PET-OMat-S (machine-learned potential) run on GaAl₂Zn₆V₃ (space group C2/m), -2.25% biaxial strain parallel to (001), zero out-of-plane strain finished: energy relative to the unstrained structure = 14.07 meV/atom, average in-plane stress (tensile positive) = -7.484 GPa